Calculated properties

| formula | symmetry | case | functional | remark | work function [eV] |
|---|---|---|---|---|---|
| WTa3C3 | R3m | (11-20)-oriented surface, 4.6 Å thick | DFT (PBEsol) | - | 4.10 |
| Ni4PtCo2 | Imm2 | (100)-oriented surface, 6.3 Å thick | BEEF-vdW | - | 4.74 |
| Zr4CN3 | P4/mmm | (110)-oriented surface, 11.5 Å thick | r²SCAN+D3(BJ) | - | 2.36 |
| Pt5Ag6 | C2/m | (100) surface, 9.1 Å film | HSE06 hybrid DFT | doubtful | 5.23 |
| In2Hf6N | P-3m1 | (0001)-oriented surface, 10.2 Å thick | rev-vdW-DF2 | - | 4.68 |
| Zn4CuIr3 | I4/mmm | (100)-oriented surface, 8.4 Å thick | DFT (PBEsol) | - | 4.83 |
| TaNi4P2 | P42/mnm | (001) surface, 8.7 Å film | GAM | - | 4.55 |
| Ag3Pt | I4/mmm | (100)-oriented surface, 4.0 Å thick | r²SCAN+SOC | - | 4.60 |
| NbRuNiAl | F-43m | (110) surface, 6.4 Å film | DFT-LDA | - | 4.62 |
| HgAuS | C2/m | (001)-oriented surface, 12.9 Å thick | DFT-LDA | - | 5.11 |
| In3MgSr | I-4m2 | (100)-oriented surface, 7.0 Å thick | HSE06 hybrid DFT | - | 3.71 |
| ZnCuSrGe2 | P4/nmm | (100)-oriented surface, 8.6 Å thick | HSE06 hybrid DFT | - | 3.83 |
| AlPdZr2 | P4/mmm | (110)-oriented surface, 6.4 Å thick | r²SCAN+D3(BJ) | - | 3.91 |
| In3Ir2TiZr2 | Amm2 | (010)-oriented surface, 12.9 Å thick | r2SCAN meta-GGA | - | 3.90 |
| Zn5Ir4 | I4/mmm | (110)-oriented surface, 5.6 Å thick | HSE06 hybrid DFT | - | 5.18 |
| Bi2Sc4O | I4/mmm | (100)-oriented surface, 4.3 Å thick | DFT-LDA | - | 3.67 |
| Ni13V2 | P-1 | (100)-oriented surface, 8.5 Å thick | DFT (PBEsol) | - | 4.76 |
| Sn2Ni2Sr2N | C2/m | (010)-oriented surface, 10.4 Å thick | r²SCAN+rVV10 | - | 3.73 |
| LaZrCu | Cmcm | (001) surface, 9.9 Å film | r2SCAN meta-GGA | - | 3.37 |
| Cu3Si | - | (0001) film, about 8 Å thick, with Au for the outermost Cu | DFT (PBEsol) | doubtful | 5.07 |
| TiHf4N5 | I4/m | (100)-oriented surface, 3.5 Å thick | MS1 | - | 2.59 |
| Ti2Zr2C3N | R-3m | (11-20)-oriented surface, 7.9 Å thick | r2SCAN meta-GGA | - | 3.48 |
| Nb4SiBi2 | - | (100) slab, slab thickness of about 10 Å, surface indexed in the ordered cell | r2SCAN meta-GGA | - | 4.25 |
| PdHfSi | P2_1/m | (010)-oriented surface, 5.8 Å thick | r2SCAN meta-GGA | - | 4.40 |